[RPBE//rev-vdW-DF2] Ti(N(CH3)2)2Cl2* + Al(CH3)3* → Ti(N(CH3)2)2Cl* + Al(CH3)3Cl* on the Al-terminated γ-TiAl(110) surface (remark: the saddle is only one stage's, and another may be higher; DFT didn't follow the whole path): reaction barrier referenced to the separately adsorbed reactants = 0.60 eV
[rev-vdW-DF2] the reaction N2H4* + F* → NH2NH* + HF* on Rh(111) (remark: this method missed its lab check; a lower minimum lies just before the saddle): reaction barrier referenced to the separately adsorbed reactants = 0.03 eV
[rev-vdW-DF2] the reaction H2O* + O* → 2 OH* on Co/Si-terminated CoSi2(110) (remark: this method missed its lab check): reaction barrier referenced to the separately adsorbed reactants = 0.11 eV
[optB88-vdW//rev-vdW-DF2] WO2Cl2 + SiH3 → WO2Cl + SiH3Cl reaction with all species adsorbed on the Si-terminated (112) surface of the tetragonal phase of WSi2 (remark: the same calculation in rev-vdW-DF2 missed its lab check): reaction barrier referenced to the separately adsorbed reactants = 1.16 eV
[optB88-vdW//rev-vdW-DF2] reaction Ru(chd)* + O* → Ru* + cyclo[CH(O)CH2CH2CHCHCH]* on Ru(0001), chd: 1,3-cyclohexadiene (remark: the same calculation in rev-vdW-DF2 missed its lab check): reaction barrier referenced to the separately adsorbed reactants = 2.24 eV
[optB88-vdW//rev-vdW-DF2] WOF4 + B → WOF3 + BF reaction with all species adsorbed on W(110) (remark: the same calculation in rev-vdW-DF2 missed its lab check): reaction barrier referenced to the separately adsorbed reactants = 0.76 eV
[r²SCAN+rVV10//rev-vdW-DF2] the reaction MoOCl4* + Si* → MoOCl3* + SiCl* on Mo(321) (remark: the same calculation in rev-vdW-DF2 missed its lab check; close to its periodic image, so may depend on the cell's size; only an estimate, as no saddle converged; further bonds break past the saddle): reaction barrier referenced to the separately adsorbed reactants = 0.30 eV
[RPBE//rev-vdW-DF2] cyclo[CH2CHCHCHCHCHCHCH](ads) + O(ads) → cyclo[CCHCH2CHCHCHCHCH](ads) + OH(ads) on Cu(111): reaction barrier referenced to the separately adsorbed reactants = 1.01 eV
[RPBE//rev-vdW-DF2] adsorbed TiF2 + adsorbed H → adsorbed TiF + adsorbed HF on Si-terminated C54-TiSi2(111) (remark: the saddle is only one stage's, and another may be higher; DFT didn't follow the whole path): reaction barrier referenced to the separately adsorbed reactants = 1.36 eV
[rev-vdW-DF2] the reaction MoO2Cl2* + H* → MoO2Cl* + HCl* on Si-terminated tetragonal MoSi2(112) precovered with 7.3 H per nm², 1.24 nm² cell (remark: this method missed its lab check on clean surfaces' barriers; the surface itself rearranges; the layer rearranges into a higher form than its reference, and a lower one may exist; an adsorbed state may be short-lived; it may split as it lands; the barrier may be far too high, as the path may not begin at the reactant's lowest pose): reaction barrier referenced to the separately adsorbed reactants = 2.59 eV
[r²SCAN+rVV10//rev-vdW-DF2] surface reaction Al(C2H5)3Br(ads) + TiBr3(ads) → Al(C2H5)2Br(ads) + Ti(C2H5)Br3(ads) on Al-terminated Al3Ti(110) (remark: the same calculation in rev-vdW-DF2 missed its lab check; may include the slab's own magnetism; the program warned about an electronic state; the barrier may be too low, as DFT didn't follow the whole path; a reactant or product has no intact minimum): reaction barrier referenced to the separately adsorbed reactants = 0.53 eV
[RPBE//rev-vdW-DF2] the reaction Ru(OH)* + H* → Ru* + H2O* on Ru/Si-terminated CsCl-type RuSi(110) (remark: the saddle is only one stage's, and another may be higher; DFT didn't follow the whole path): reaction barrier referenced to the separately adsorbed reactants = 1.10 eV